r2SCAN predicts that the (11-20) Al2As3Ga3N2 surface [R3m] (t_film = 5.5 Å) has a surface energy γ of 0.51 J m⁻².
optB88-vdW gives the (10-11) Hf3N4 surface [R-3m] (t_film = 14.6 Å) (remark: doubtful: it includes the strain energy of another functional's geometry) a surface energy γ of 1.24 J m⁻².